monoclinic N3 Sr5(100) surface (C2/m) / r²SCAN / adsorption energy of H by r2SCAN: -1.34 eV / adsorption energy of CH3 by r2SCAN: -0.19 eV / adsorption energy of H less that of CH3 by r2SCAN: -1.15 eV